Computed values

Crystal & Space group & System & Functional & Remark & Result \\
\hline
NaCd2InS4 & I-42m, #121 & - & PBEsol & - & volume 25.6 Å^3/atom \\
MgCd3Zn2Te5Se & Cm & - & HSE06 & - & ΔEf -0.67 eV/atom \\
IrPt3Si4 & Pm, #6 & - & PET-OMat-S (machine-learned potential) & - & arithmetic mean of the Voigt and Reuss shear moduli 78.41 GPa; Hill-averaged Young's modulus 206.5 GPa; ν_VRH 0.317 \\
(110) Ir3Rh5 surface & P4/mmm, #123 & 7.6 Å thick & r2SCAN & - & mean nearest-neighbor separation 2.616 Å; distance between the top and bottom atomic planes of the slab 5.632 Å; shortest interatomic contact 2.606 Å \\
PtCuZn3 & C2/c & (001) surface, 6.5 Å film & r2SCAN & - & surface energy γ 1.13 J/m² \\
(001) Ta2Nb2Mn surface & I4/mmm, #139 & 8.1 Å thick & TM & - & work function φ 4.16 eV \\
Ir3Rh5Sn4 & Pm, #6 & - & PBEsol & - & aggregate shear-wave velocity VS 2.318 km/s; Debye temperature derived from elastic moduli 310.4 K \\
Y3Cu2 & Cmmm & (110) surface, 8.5 Å film & HSE06 & doubtful: it includes the strain energy of another functional's geometry & surface energy γ 1.24 J/m² \\
stannite Cu2ZnGeTe4 & - & germanium-site tin, 1 out of 4 & BEEF-vdW & - & ΔE_sub -0.27 eV \\
Sn3Ge4Si5 & P1, #1 & neutral missing germanium atom (site 4 of 4), 24-site supercell, all Δμ = 0 relative to the elemental phases & LAK & doubtful: it includes the strain energy of another functional's geometry & formation energy E_f 1.64 eV \\
(001) PtSn2 surface & P2_1/c, #14 & 12.0 Å thick & r2SCAN & - & mean nearest-neighbor separation 2.639 Å; distance between the top and bottom atomic planes of the slab 9.351 Å; shortest interatomic contact 2.622 Å \\
In6P3As2Sb & P1 & neutral Sb-on-P antisite (site 3 of 3), 36-atom cell, from the pure elements & r2SCAN & - & formation energy E_f 0.33 eV \\